Relaxed structures from a DFT study of interstitial H near the interface of Al2SiO5 on GaN(0001)

They can include metastable forms and reference structures, such as a clean host or a free molecule. Learned potentials proposed many of the starting structures, and made any amorphous part.

A periodic cell (Al30Ga75H5N75O76Si15, net moment 1 μB), relaxed in r2SCAN:
276
Lattice="11.4785 0 0 -0.4415 11.47 0 0.5053 -0.5656 23.5528" pbc="T T T"
N 3.623 0.859 0.027
N 8.995 2.393 0.036
N 10.308 7.76 0.028
N 1.018 10.052 0.022
N 0.519 1.584 0.06
N 2.753 3.892 0.059
N 8.114 5.475 0.051
N 7.279 8.554 0.059
N 9.414 10.802 0.099
Ga 5.412 1.442 0.505
Ga 8.474 0.612 0.588
Ga 7.611 3.674 0.592
Ga 4.552 4.459 0.563
Ga 1.463 5.213 0.624
Ga 9.92 5.929 0.606
Ga 6.753 6.774 0.632
Ga 3.689 7.473 0.554
Ga 0.607 8.252 0.635
Ga 5.873 9.771 0.585
Ga 2.836 10.492 0.598
Ga 2.286 2.129 0.694
Ga 10.752 2.917 0.703
Ga 8.987 9.007 0.732
Ga -0.296 11.305 0.73
N 8.488 0.624 2.537
N 5.418 1.41 2.479
N 7.617 3.698 2.538
N 4.538 4.456 2.531
N 3.643 7.509 2.526
N 5.864 9.834 2.541
N 2.315 2.148 2.616
N 10.721 2.925 2.629
N 1.453 5.244 2.571
N 9.85 5.985 2.563
N 6.749 6.763 2.579
N 0.584 8.277 2.571
N 8.976 9.046 2.647
N 2.775 10.57 2.555
N -0.321 11.327 2.645
Ga 6.723 0.142 3.198
Ga 3.664 0.881 3.205
Ga 8.932 2.419 3.199
Ga 5.849 3.189 3.182
Ga 2.777 3.953 3.2
Ga 11.168 4.722 3.23
Ga 8.072 5.484 3.2
Ga 4.972 6.242 3.182
Ga 1.904 7.013 3.232
Ga 10.3 7.762 3.241
Ga 7.18 8.551 3.216
Ga 4.096 9.295 3.189
Ga 1.023 10.06 3.245
Ga 0.558 1.646 3.277
Ga 9.379 10.841 3.255
N 5.838 3.208 5.135
N 4.954 6.265 5.137
N 6.723 0.158 5.153
N 3.637 0.905 5.162
N 0.548 1.665 5.218
N 8.93 2.438 5.151
N 2.751 3.964 5.157
N 11.151 4.736 5.173
N 8.058 5.502 5.153
N 1.876 7.036 5.177
N 10.279 7.801 5.188
N 7.165 8.57 5.166
N 4.077 9.323 5.151
N 0.995 10.091 5.194
N 9.375 10.863 5.194
Ga 8.489 0.665 5.813
Ga 5.393 1.433 5.793
Ga 2.319 2.186 5.828
Ga 10.693 2.953 5.805
Ga 7.603 3.715 5.781
Ga 4.513 4.487 5.786
Ga 1.439 5.249 5.803
Ga 9.826 6.015 5.797
Ga 6.715 6.778 5.776
Ga 3.645 7.543 5.806
Ga 0.564 8.315 5.843
Ga 8.933 9.075 5.81
Ga 5.833 9.842 5.803
Ga 2.76 10.596 5.831
Ga 11.581 -0.118 5.856
N 5.369 1.461 7.74
N 7.59 3.731 7.736
N 4.487 4.508 7.74
N 9.82 6.042 7.744
N 6.693 6.798 7.727
N 11.554 -0.1 7.825
N 8.488 0.686 7.767
N 2.294 2.202 7.801
N 10.683 2.976 7.757
N 1.423 5.275 7.751
N 3.627 7.56 7.756
N 0.56 8.354 7.802
N 8.921 9.097 7.766
N 5.815 9.866 7.76
N 2.737 10.616 7.799
Ga 8.036 5.533 8.317
Ga 6.704 0.199 8.355
Ga 3.63 0.923 8.427
Ga 0.508 1.698 8.413
Ga 8.923 2.475 8.396
Ga 5.809 3.246 8.37
Ga 2.731 4.008 8.407
Ga 11.143 4.759 8.371
Ga 4.933 6.282 8.398
Ga 1.873 7.05 8.415
Ga 10.261 7.835 8.379
Ga 7.147 8.58 8.367
Ga 4.055 9.328 8.434
Ga 0.983 10.139 8.491
Ga 9.333 10.869 8.456
N 8.041 5.567 10.248
N 6.684 0.249 10.283
N 5.789 3.283 10.321
N 11.136 4.778 10.324
N 10.276 7.857 10.328
N 7.13 8.585 10.311
N 3.619 0.934 10.408
N 0.468 1.717 10.386
N 8.918 2.513 10.368
N 2.694 4.03 10.382
N 4.915 6.279 10.359
N 1.861 7.059 10.362
N 4.047 9.314 10.396
N 0.962 10.195 10.522
N 9.275 10.88 10.459
Ga 9.805 6.072 10.831
Ga 2.258 2.222 10.886
Ga 7.566 3.816 10.868
Ga 6.687 6.801 10.887
Ga 5.824 9.899 10.88
Ga 8.396 0.747 10.999
Ga 5.384 1.491 10.956
Ga 10.667 3.04 11.004
Ga 4.464 4.529 11.017
Ga 1.377 5.311 11.032
Ga 0.559 8.349 10.953
Ga 8.877 9.04 11.033
Ga 11.461 -0.036 11.072
Ga 3.619 7.536 11.104
Ga 2.801 10.613 11.136
H 8.941 8.68 12.551
O 6.069 10.349 12.586
O 7.509 3.911 12.73
O 9.738 5.827 12.676
O 6.818 6.513 12.696
O 5.423 1.878 12.824
O 2.192 2.134 12.757
O 0.927 8.25 12.79
O 11.034 0.449 12.932
O 8.269 1.176 12.885
O 11.045 3.239 12.922
O 4.102 4.232 12.882
O 3.54 7.109 12.892
O 3.323 10.483 12.917
O 1.046 5.524 12.955
Al 0.57 1.864 13.517
Al 7.045 2.357 13.49
Al 8.158 5.494 13.468
Al 3.824 2.313 13.577
Al 10.945 4.907 13.603
Al 2.091 6.751 13.755
Al 9.463 0.307 13.894
Si 6.41 10.168 14.104
O 8.114 10.209 14.122
Si 0.549 8.959 14.191
Al 6.29 7.103 14.302
Si 4.211 4.842 14.404
O 1.27 10.386 14.398
Si 2.853 10.888 14.384
O 10.499 8.94 14.577
O 3.455 0.983 14.67
O 9.074 4.521 14.688
O 8.087 7.041 14.675
O 5.955 8.73 14.66
Al 8.805 8.671 14.717
O 5.512 5.64 14.832
O 6.359 -0.147 15.09
O 4.024 3.329 15.079
O 2.908 5.619 15.089
O 1.272 7.748 15.109
O 0.76 1.801 15.197
O 7.017 2.692 15.161
O 9.676 0.861 15.475
O 11.152 5.518 15.451
O 3.487 10.334 15.853
Si 9.707 4.88 16.1
Al 0.3 6.941 16.393
O 8.463 8.966 16.445
Al 1.016 0.766 16.497
Al 5.517 -0.243 16.614
Al 3.516 2.449 16.654
Si 6.59 2.581 16.672
O 5.235 1.631 16.841
O 10.094 3.438 16.824
O 1.812 3.598 16.9
Al 2.778 5.164 16.928
O 0.73 10.527 16.862
Al 9.475 1.52 17.01
O 9.226 6.045 17.078
O 2.623 0.995 17.255
O 6.482 7.04 17.316
O 6.539 4.003 17.437
Al 8.178 7.406 17.434
O 11.056 8.158 17.416
Al 2.595 10.656 17.426
O 7.729 1.696 17.502
O 1.477 6.27 17.473
Al 0.276 3.226 17.564
O 3.996 3.985 17.573
H 4.967 4.175 17.56
O 6.44 10.322 17.611
O 11.343 1.405 17.772
O 3.845 6.618 17.807
Si 8.022 9.881 17.757
Si 0.293 9.448 18.019
O 9.338 -0.225 18.064
O 4.15 10.862 18.227
O 1.927 9.07 18.295
Si 5.34 6.977 18.431
Al 2.396 7.355 18.584
O 8.162 8.633 18.777
O 11.337 3.946 19.098
Al 10.642 0.317 19.229
Al 6.837 4.36 19.192
O 5.003 8.363 19.232
Al 5.418 10.114 19.195
O 11.093 10.293 19.171
O 9.432 2.022 19.258
O 8.591 4.515 19.332
Al 7.647 1.536 19.365
O 5.785 5.777 19.477
Si 9.855 3.636 19.645
O 6.387 2.694 19.673
O 7.131 -0.054 19.926
O 1.993 6.861 20.139
O 10.734 0.739 21.022
O 5.326 10.033 21.102
O 9.368 7.269 21.244
O 1.807 -0.492 21.269
O 7.812 1.846 21.331
O 1.492 2.457 21.29
O 10.213 3.449 21.255
O 6.688 4.406 21.305
O 2.356 4.646 21.322
O 4.677 2.492 21.379
O 11.556 5.812 21.409
O 4.134 6.601 21.396
O 6.366 7.539 21.401
O 0.261 8.517 21.415
O 2.951 8.914 21.353
O 8.078 9.842 21.383
Si 6.304 2.802 21.489
Al 5.755 5.889 21.52
Si 2.537 6.264 21.518
Al 4.652 8.414 21.545
Si 6.765 10.741 21.508
Al 0.496 4.105 21.593
Al 7.964 8.13 21.716
Al 0.916 0.874 21.759
Al 9.526 1.88 21.769
Al 3.118 3.111 21.762
Si 10.856 7.191 21.808
Si 1.539 9.473 21.802
H 4.08 0.293 22.558
H 8.6 4.924 22.583
H 9.909 10.188 22.631
N 7.198 -0.398 23.277
N 2.365 6.444 23.337
N 6.38 2.642 23.365
N 11.732 4.071 23.521
N 5.538 5.658 23.485
N 4.654 8.674 23.497

A periodic cell (Al30Ga75H5N75O76Si15, net moment 1 μB), relaxed in r2SCAN:
276
Lattice="11.4785 0 0 -0.4415 11.47 0 0.5053 -0.5656 23.5528" pbc="T T T"
N 0.518 1.618 0.035
N 7.245 8.508 0.013
N 1.034 10.097 0.03
N 2.746 3.909 0.099
N 8.128 5.494 0.074
N 10.306 7.812 0.055
N 9.41 10.815 0.055
Ga 5.446 1.439 0.421
Ga 8.492 0.663 0.485
Ga 7.643 3.683 0.555
Ga 4.553 4.468 0.571
Ga 1.457 5.269 0.645
Ga 9.909 5.974 0.621
Ga 6.718 6.751 0.627
Ga 3.656 7.476 0.554
Ga 5.901 9.778 0.567
Ga 2.846 10.528 0.612
Ga 2.278 2.145 0.687
Ga 10.766 2.952 0.692
Ga 0.605 8.3 0.671
Ga 8.938 9.03 0.702
Ga -0.307 11.339 0.705
N 5.431 1.431 2.421
N 8.498 0.665 2.466
N 7.628 3.715 2.512
N 4.547 4.47 2.539
N 3.643 7.54 2.537
N 5.877 9.857 2.523
N 2.322 2.168 2.609
N 10.732 2.961 2.617
N 1.457 5.275 2.585
N 9.857 6.019 2.572
N 6.746 6.782 2.583
N 0.582 8.32 2.598
N 8.963 9.078 2.622
N 2.785 10.603 2.557
N -0.322 11.36 2.624
Ga 6.741 0.173 3.157
Ga 3.685 0.914 3.19
Ga 8.941 2.442 3.179
Ga 5.865 3.201 3.161
Ga 2.783 3.975 3.196
Ga 11.172 4.754 3.236
Ga 8.073 5.505 3.189
Ga 4.972 6.264 3.18
Ga 1.907 7.05 3.241
Ga 10.291 7.805 3.238
Ga 7.179 8.571 3.213
Ga 4.11 9.324 3.183
Ga 1.026 10.105 3.246
Ga 9.372 10.876 3.223
Ga 0.563 1.674 3.268
N 6.739 0.191 5.125
N 8.944 2.466 5.137
N 5.855 3.232 5.122
N 8.067 5.529 5.147
N 4.963 6.295 5.138
N 4.091 9.362 5.147
N 3.657 0.941 5.152
N 0.558 1.699 5.21
N 2.762 3.996 5.155
N 11.161 4.768 5.179
N 1.885 7.073 5.185
N 10.281 7.84 5.184
N 7.174 8.602 5.166
N 1.005 10.134 5.192
N 9.382 10.897 5.173
Ga 11.585 -0.081 5.849
Ga 8.499 0.696 5.806
Ga 5.414 1.46 5.789
Ga 2.332 2.217 5.818
Ga 10.704 2.983 5.803
Ga 7.617 3.741 5.774
Ga 4.53 4.514 5.774
Ga 1.452 5.283 5.804
Ga 9.832 6.051 5.789
Ga 6.726 6.81 5.773
Ga 3.66 7.582 5.8
Ga 0.568 8.356 5.832
Ga 8.939 9.114 5.812
Ga 5.847 9.883 5.797
Ga 2.774 10.635 5.827
N 5.393 1.49 7.743
N 7.609 3.761 7.735
N 4.509 4.541 7.731
N 9.834 6.08 7.737
N 6.711 6.836 7.728
N 11.565 -0.059 7.821
N 8.504 0.718 7.767
N 2.31 2.238 7.792
N 10.7 3.006 7.76
N 1.443 5.315 7.756
N 3.65 7.609 7.75
N 0.568 8.4 7.789
N 8.936 9.137 7.774
N 5.833 9.913 7.759
N 2.751 10.66 7.799
Ga 8.053 5.567 8.313
Ga 6.728 0.236 8.382
Ga 3.647 0.969 8.428
Ga 0.532 1.731 8.417
Ga 8.939 2.502 8.401
Ga 5.828 3.277 8.369
Ga 2.756 4.038 8.395
Ga 11.154 4.795 8.357
Ga 4.947 6.319 8.388
Ga 1.89 7.108 8.39
Ga 10.278 7.869 8.381
Ga 7.158 8.623 8.373
Ga 4.075 9.378 8.435
Ga 0.992 10.181 8.484
Ga 9.352 10.909 8.47
N 8.061 5.598 10.246
N 6.722 0.292 10.323
N 5.807 3.312 10.322
N 11.156 4.812 10.313
N 1.887 7.135 10.331
N 10.306 7.881 10.332
N 7.137 8.632 10.32
N 3.636 0.995 10.409
N 0.503 1.751 10.4
N 8.942 2.538 10.381
N 2.73 4.064 10.375
N 4.927 6.321 10.35
N 4.067 9.382 10.4
N 0.972 10.24 10.515
N 9.309 10.923 10.48
Ga 9.819 6.101 10.84
Ga 2.28 2.272 10.929
Ga 7.584 3.842 10.867
Ga 1.423 5.373 10.928
Ga 6.705 6.838 10.873
Ga 5.844 9.948 10.925
Ga 5.402 1.527 10.983
Ga 10.695 3.068 10.985
Ga 4.497 4.568 11.014
Ga 0.58 8.4 10.968
Ga 8.901 9.073 11.041
Ga 11.489 0.008 11.109
Ga 8.44 0.781 11.058
Ga 3.643 7.6 11.088
Ga 2.802 10.676 11.11
H 8.951 8.697 12.523
O 7.521 3.902 12.716
O 9.758 5.773 12.698
O 6.791 6.48 12.669
O 5.935 10.411 12.654
O 2.215 2.214 12.826
O 1.124 5.633 12.809
O 0.978 8.368 12.829
O 5.444 1.888 12.862
O 11.092 3.268 12.909
O 4.173 4.24 12.902
O 3.542 7.235 12.878
O 3.214 10.706 12.91
O 11.094 0.499 13.014
O 8.359 1.178 12.987
Al 11.125 4.952 13.447
Al 7.089 2.366 13.511
Al 8.151 5.521 13.472
Al 0.594 1.937 13.597
Al 3.876 2.405 13.628
Al 2.054 6.892 13.695
Al 9.531 0.215 13.992
Si 6.399 10.153 14.135
O 8.08 10.183 14.07
Si 0.472 9.011 14.246
Al 6.329 7.142 14.261
Si 4.253 4.897 14.405
Si 2.775 11.002 14.397
O 10.405 9.127 14.462
O 1.188 10.488 14.458
O 8.103 7.125 14.592
O 5.9 8.724 14.677
O 3.39 1.111 14.77
O 8.671 4.55 14.831
O 2.855 5.654 14.907
O 5.5 5.745 14.863
Al 8.776 8.719 14.89
O 1.008 7.688 15.119
O 6.439 -0.243 15.243
O 6.969 2.533 15.197
O 4.085 3.428 15.189
O 11.208 5.208 15.247
O 0.66 1.936 15.348
O 9.978 0.551 15.665
O 3.435 10.31 15.762
Si 9.737 4.71 15.945
Al 0.547 0.447 16.308
Al 11.468 6.774 16.497
O 8.531 9.222 16.488
Al 3.381 2.141 16.591
O 10.037 3.233 16.59
Al 2.596 5.179 16.622
Si 6.427 2.38 16.668
Al 5.043 11.045 16.666
O 5.106 1.377 16.796
O 2.014 3.53 16.79
O 0.481 10.267 16.79
O 9.667 6.063 16.871
O 2.325 0.761 17.108
Al 9.407 1.425 17.135
Al 0.34 2.981 17.131
O 1.468 6.291 17.325
Al 2.449 10.541 17.306
O 7.61 1.561 17.528
O 6.031 3.71 17.454
O 3.896 6.074 17.513
O 6.75 6.553 17.746
O 10.974 7.984 17.657
O 11.25 1.252 17.785
Si 8.077 9.627 17.937
O 6.437 10.023 17.895
O 1.948 8.961 18.148
Si 0.282 9.275 18.07
Al 8.478 6.604 18.244
O 4.038 10.63 18.151
O 9.286 -0.365 18.336
Si 5.289 6.491 18.354
Al 2.616 7.284 18.419
O 3.716 2.889 18.462
O 11.456 3.927 18.608
O 4.588 7.94 18.845
H 2.86 3.06 18.866
O 8.363 8.309 18.855
O 9.327 2.391 19.035
Al 5.212 3.677 19.01
O 9.018 5.132 19.146
Al 5.153 9.634 19.055
Al 10.741 0.142 19.233
Si 10.018 3.902 19.343
O 11.258 10.191 19.264
Al 7.71 1.698 19.454
O 5.242 5.377 19.557
O 6.255 2.568 19.853
O 2.095 6.883 19.972
O 7.38 0.183 20.216
O 5.424 9.826 20.84
O 10.801 0.882 20.902
O 10.444 3.648 20.977
O 1.867 -0.427 21.285
O 8.035 2.329 21.272
O 1.621 2.503 21.287
O 4.779 3.515 21.321
O 2.307 4.723 21.309
O 9.418 7.167 21.279
O 6.289 7.401 21.263
O 2.97 8.958 21.346
O 8.079 9.646 21.345
O 6.998 4.658 21.443
O 0.261 8.609 21.441
Si 6.828 10.628 21.415
Si 6.52 3.118 21.506
Al 5.604 5.733 21.483
O 0.361 6.016 21.48
Si 2.382 6.356 21.467
O 4.027 6.636 21.515
Al 9.688 2.132 21.647
Al 0.564 4.208 21.618
Al 4.635 8.351 21.648
Al 0.97 0.95 21.722
Al 7.913 7.947 21.654
Al 3.15 3.297 21.817
Si 1.565 9.536 21.811
Si 10.893 7.277 21.854
H 4.023 0.266 22.524
H 8.533 4.962 22.605
H 9.914 10.168 22.589
N 7.205 -0.441 23.191
N 6.386 2.658 23.308
N 2.329 6.493 23.384
N 4.134 0.327 23.539
N 9.556 1.886 23.487
N 11.726 4.119 23.508
N 5.496 5.658 23.515
N 4.664 8.703 23.519

A periodic cell (Al30Ga75H5N75O76Si15, charge -1), relaxed in r2SCAN:
276
Lattice="11.4785 0 0 -0.4415 11.47 0 0.5053 -0.5656 23.5528" pbc="T T T"
N 0.506 1.683 0.025
N 1.007 10.142 0.032
N 3.611 0.899 0.077
N 8.094 5.561 0.077
N 10.29 7.856 0.06
N 7.249 8.629 0.062
N 9.402 10.886 0.081
Ga 8.465 0.726 0.503
Ga 5.395 1.487 0.538
Ga 1.479 5.277 0.546
Ga 3.664 7.537 0.537
Ga 2.299 2.241 0.615
Ga 10.716 3.001 0.633
Ga 7.608 3.737 0.565
Ga 4.542 4.515 0.552
Ga 9.904 6.01 0.598
Ga 6.716 6.84 0.619
Ga 0.592 8.342 0.647
Ga 5.855 9.849 0.57
Ga 2.828 10.549 0.589
Ga 8.956 9.095 0.721
Ga -0.301 11.406 0.694
N 8.486 0.692 2.49
N 5.416 1.445 2.517
N 7.627 3.749 2.534
N 4.533 4.504 2.546
N 1.455 5.295 2.539
N 3.636 7.567 2.537
N 5.86 9.886 2.542
N 2.314 2.211 2.576
N 10.71 2.98 2.587
N 9.846 6.045 2.566
N 6.747 6.816 2.585
N 0.576 8.338 2.586
N 8.965 9.109 2.642
N 2.77 10.617 2.561
N -0.325 11.389 2.621
Ga 6.733 0.189 3.181
Ga 3.65 0.935 3.179
Ga 0.56 1.712 3.224
Ga 8.935 2.472 3.172
Ga 5.853 3.237 3.157
Ga 2.771 4.005 3.17
Ga 11.174 4.772 3.183
Ga 8.07 5.534 3.179
Ga 4.966 6.29 3.159
Ga 1.899 7.057 3.207
Ga 10.291 7.821 3.223
Ga 7.173 8.6 3.2
Ga 4.092 9.344 3.177
Ga 1.017 10.12 3.225
Ga 9.373 10.908 3.216
N 6.736 0.186 5.145
N 3.641 0.938 5.15
N 8.941 2.469 5.134
N 5.85 3.239 5.125
N 2.758 3.996 5.143
N 11.161 4.766 5.144
N 8.064 5.532 5.143
N 4.962 6.297 5.128
N 4.085 9.357 5.146
N 0.556 1.701 5.183
N 1.882 7.066 5.166
N 10.282 7.834 5.176
N 7.171 8.601 5.16
N 1 10.127 5.181
N 9.381 10.898 5.168
Ga 11.588 -0.081 5.82
Ga 8.499 0.696 5.792
Ga 5.403 1.463 5.768
Ga 2.325 2.218 5.799
Ga 10.705 2.985 5.772
Ga 7.613 3.743 5.76
Ga 4.524 4.517 5.76
Ga 1.446 5.276 5.779
Ga 9.835 6.04 5.766
Ga 6.723 6.805 5.76
Ga 3.655 7.571 5.783
Ga 0.571 8.346 5.814
Ga 8.94 9.106 5.787
Ga 5.842 9.871 5.787
Ga 2.767 10.627 5.809
N 8.506 0.695 7.745
N 5.389 1.47 7.722
N 10.705 2.983 7.731
N 7.61 3.739 7.72
N 4.511 4.518 7.72
N 1.443 5.281 7.733
N 9.84 6.043 7.716
N 6.713 6.802 7.716
N 3.652 7.57 7.736
N 8.939 9.1 7.746
N 5.833 9.875 7.745
N 11.573 -0.09 7.792
N 2.313 2.211 7.775
N 0.577 8.364 7.774
N 2.755 10.623 7.78
Ga 6.723 0.205 8.339
Ga 11.16 4.765 8.35
Ga 8.059 5.539 8.305
Ga 3.649 0.93 8.402
Ga 0.53 1.704 8.385
Ga 8.945 2.481 8.372
Ga 5.83 3.255 8.356
Ga 2.759 4.012 8.382
Ga 4.952 6.288 8.392
Ga 1.897 7.063 8.381
Ga 10.283 7.829 8.356
Ga 7.162 8.585 8.354
Ga 4.074 9.334 8.42
Ga 9.354 10.873 8.423
Ga 0.998 10.144 8.463
N 8.075 5.553 10.236
N 6.714 0.235 10.264
N 8.951 2.497 10.338
N 5.817 3.272 10.306
N 11.169 4.76 10.304
N 1.899 7.059 10.316
N 10.311 7.819 10.297
N 7.145 8.573 10.294
N 3.645 0.924 10.375
N 0.504 1.698 10.353
N 2.742 4.011 10.354
N 4.94 6.269 10.353
N 4.067 9.307 10.378
N 9.304 10.863 10.407
N 0.982 10.178 10.483
Ga 5.41 1.475 10.939
Ga 2.29 2.21 10.875
Ga 7.599 3.799 10.86
Ga 9.833 6.046 10.851
Ga 6.718 6.785 10.889
Ga 0.586 8.329 10.939
Ga 5.846 9.889 10.883
Ga 11.484 -0.06 11.04
Ga 8.435 0.726 10.973
Ga 10.702 3.012 10.975
Ga 4.502 4.517 11.036
Ga 1.433 5.306 10.954
Ga 8.909 9.02 11.003
Ga 3.64 7.53 11.11
Ga 2.817 10.604 11.114
H 9.006 8.632 12.476
O 5.994 10.346 12.594
O 2.232 2.081 12.74
O 7.564 3.841 12.709
O 9.787 5.677 12.697
O 6.833 6.423 12.679
O 0.97 8.196 12.747
O 8.325 1.107 12.846
O 5.456 1.825 12.801
O 11.069 0.38 12.886
O 11.103 3.162 12.885
O 4.155 4.182 12.894
O 1.174 5.464 12.854
O 3.561 7.091 12.889
O 3.298 10.503 12.886
Al 0.608 1.771 13.506
Al 7.099 2.287 13.46
Al 11.133 4.839 13.492
Al 8.184 5.446 13.503
Al 3.863 2.24 13.584
Al 2.145 6.663 13.786
Al 9.492 0.193 13.877
O 8.13 10.101 13.985
Si 6.444 10.093 14.082
Si 0.551 8.832 14.177
Al 6.35 7.058 14.294
Si 4.271 4.774 14.435
O 10.488 8.918 14.433
O 1.338 10.21 14.446
Si 2.868 10.82 14.393
O 8.129 7.056 14.61
O 5.934 8.668 14.623
O 3.462 0.923 14.68
O 5.549 5.613 14.839
Al 8.837 8.653 14.836
O 8.729 4.505 14.885
O 6.468 -0.254 15.132
O 7.042 2.511 15.13
O 4.091 3.251 15.092
O 2.927 5.505 15.077
O 1.136 7.541 15.07
O 0.775 1.658 15.168
O 11.168 5.256 15.264
O 9.673 0.784 15.449
O 3.553 10.285 15.84
Si 9.741 4.762 16.04
Al 0.087 6.757 16.441
O 8.643 9.276 16.397
Al 5.633 -0.388 16.646
Al 1.067 0.864 16.61
Si 6.632 2.491 16.645
Al 3.682 2.335 16.663
O 5.309 1.488 16.833
O 10.042 3.364 16.86
O 1.602 3.546 16.91
Al 2.688 4.99 16.929
O 0.772 10.604 16.896
Al 9.462 1.37 17.007
O 9.69 6.108 16.982
O 2.696 0.997 17.31
O 6.451 3.861 17.414
O 1.46 6.205 17.418
O 11.142 8.176 17.36
Al 2.659 10.641 17.403
O 7.759 1.625 17.532
O 3.907 3.85 17.633
Al 11.628 3.253 17.743
O 3.906 6.617 17.706
O 6.73 6.842 17.662
O 6.527 10.133 17.715
Si 8.141 9.714 17.812
O 11.277 1.398 17.891
Si 0.389 9.426 17.967
O 9.353 -0.265 18.222
Al 8.414 6.743 18.246
O 2.018 9.045 18.196
O 4.215 10.792 18.211
Si 5.357 6.9 18.491
Al 2.434 7.311 18.467
Al 5.289 3.975 18.799
O 8.444 8.468 18.809
O 11.253 4.123 19.184
Al 5.461 10.071 19.22
O 11.221 10.182 19.204
Al 10.735 0.141 19.258
O 8.793 5.343 19.329
O 5.016 8.308 19.277
Al 7.509 1.703 19.387
O 9.103 2.564 19.49
O 5.472 5.623 19.535
O 6.121 2.686 19.721
Si 9.711 4.108 19.72
O 7.086 0.029 19.909
H 3.914 3.771 20.074
O 2.055 6.929 20.069
O 10.7 0.9 20.897
O 5.36 10.03 21.101
O 1.466 2.571 21.215
O 1.755 -0.391 21.276
O 10.095 3.784 21.33
O 9.367 7.376 21.299
O 7.664 1.823 21.386
O 2.244 4.758 21.45
O 11.613 5.983 21.428
O 6.375 7.481 21.363
O 0.253 8.63 21.447
O 2.943 9.009 21.361
O 8.045 9.902 21.36
Al 9.435 2.106 21.546
Al 3.218 3.205 21.503
O 6.549 4.333 21.524
Al 5.693 5.839 21.466
Si 2.469 6.361 21.513
O 4.087 6.661 21.49
Al 4.64 8.428 21.526
Si 6.751 10.847 21.483
O 4.673 2.131 21.64
Si 6.196 2.751 21.573
Al 0.472 4.227 21.58
Al 0.889 1.014 21.713
Al 7.919 8.186 21.717
Si 10.854 7.316 21.845
Si 1.536 9.58 21.806
H 4.133 0.408 22.61
H 8.578 4.995 22.609
H 9.905 10.246 22.615
N 7.182 -0.348 23.283
N 9.489 1.926 23.445
N 2.331 6.558 23.371
N 6.373 2.665 23.49
N 3.275 3.417 23.511
N 11.711 4.166 23.523
N 5.507 5.728 23.535
N 4.646 8.735 23.498
